Simulation summary

## monoclinic hafnia (space group P21/c, no. 14), Ir-on-Hf substitution, lowest-energy configuration for each charge state
HSE06 results
remark: not checked against measurements
ΔV_rel (q = -1, E_F = E_V): 0.7 Å³
relaxation volume at charge -1, Fermi level at the bottom of the conduction band: 0.6 Å³
dΔE_f/dε for (001) in-plane biaxial strain (positive in tension), q = -1, ε_F = 0 at the VBM: 22 meV/%
dE_f/dε (uniaxial stress ∥ [100], tensile ε > 0, q = -1, E_F = E_VBM): -51 meV/%

## diamond cubic silicon, As-vacancy complex, lowest-energy configuration for each charge state
DD-r2SCAN results
remark: the spin is unsure
ΔV_rel (q = -1, E_F = E_V): -21.1 Å³
relaxation volume at charge -1, Fermi level at the bottom of the conduction band: -18.4 Å³
min. slope of formation energy vs. (001) biaxial tensile strain across orientational variants of the defect, q = -1, E_F = VBM: 72 meV/%
biaxial strain coefficient of the defect formation energy ((001) plane, tensile positive), highest value over all orientations, charge state -1, Fermi energy at the valence-band edge: 211 meV/%
dE_f/dε for uniaxial stress ∥ [110] (ε > 0 in tension, q = -1, E_F = E_VBM, min. over orientations): 8 meV/%
formation energy change per unit tensile strain under [110] uniaxial stress, highest value over orientations, q = -1, E_F at the valence band maximum: 190 meV/%

## zinc-blende GaAs (space group F-43m), interstitial La, in the lowest form on its migration path
PBEsol results
remark: the same calculation in r2SCAN missed its lab check
ΔV_rel (q = +3, E_F = E_V): 46.7 Å³
relaxation volume at charge +3, Fermi level at the bottom of the conduction band: 98.1 Å³

## 3C-silicon carbide (space group F-43m, no. 216), defect pair of a H interstitial and C on the Si site, lowest-energy configuration for each charge state
r²SCAN results
remark: not checked against measurements
ΔV_rel (q = +1, E_F = E_V): -3.5 Å³
relaxation volume at charge +1, Fermi level at the bottom of the conduction band: -4.0 Å³
dΔE_f/dε for (001) in-plane biaxial strain (positive in tension), q = +1, ε_F = 0 at the VBM: 67 meV/%
dE_f/dε for uniaxial stress ∥ [110] (ε > 0 in tension, q = +1, E_F = E_VBM, min. over orientations): -41 meV/%
formation energy change per unit tensile strain under [110] uniaxial stress, highest value over orientations, q = +1, E_F at the valence band maximum: 112 meV/%